First-principles data

| Compound | Space group | Case | Method | Remark | Result |
|---|---|---|---|---|---|
| W | Im-3m | Y on W's site at the top of the slip by 1/2[11-1] on (112) | r2SCAN meta-GGA | - | Q_Bader(Y), site nearest the fault plane 1.33 e; nearest-neighbor distance of Y on the site nearest the fault plane 2.806 Å; Bader charge on Y in the bulk-like region far from the fault 1.28 e; Y nearest-neighbour distance far from the fault plane 2.81 Å; relaxation volume far from the fault 6.8 Å3 |
| cubic yttrium oxide | - | interstitial hydrogen atom complexed with an interstitial hydrogen atom (H_i–H_i), charge 0, atom: Y with 6 O at 2.23 to 2.36 Å and 1 H at 2.36 Å, 2.4 Å from the defect | r2SCAN meta-GGA | - | Y Bader charge q (ground state) 2.18 e; Bader charge difference Δq of Y (defective minus pristine crystal) -0.02 e |
| one Y adatom on free-standing monolayer 1H-MoS2 with three vacant S columns around one ring | - | at the relaxed adatom position | r²SCAN+rVV10 | - | Bader effective charge of Y, positive for electron loss 1.65 e; Hirshfeld moment on Y 0.02 Bohr magnetons; total magnetisation 1 Bohr magnetons; minimum Y–Mo separation 2.82 Å; minimum Y–S separation 2.87 Å |
| Y on free-standing 1L h-BN with an H-passivated single-ring hexavacancy, one H on each of its 6 edge atoms | - | at the relaxed adatom position | r²SCAN+rVV10 | - | Bader effective charge of Y, positive for electron loss 0.98 e; Hirshfeld moment on Y 0.87 Bohr magnetons; total magnetisation 1 Bohr magnetons; minimum Y–H separation 2.19 Å; minimum Y–N separation 2.41 Å; minimum Y–B separation 2.61 Å |
| substitutional Y on the Ta site in amorphous Ru50Ta50 | - | unweighted average over sites | r2SCAN meta-GGA | a learned potential made the glass | Bader effective charge of Y, positive for electron loss 1.47 e; volume of the Bader basin of Y 13.2 Å3; atomic magnetic moment of Y 0.0 Bohr magnetons; separation of the yttrium atom from its closest neighbor 2.73 Å |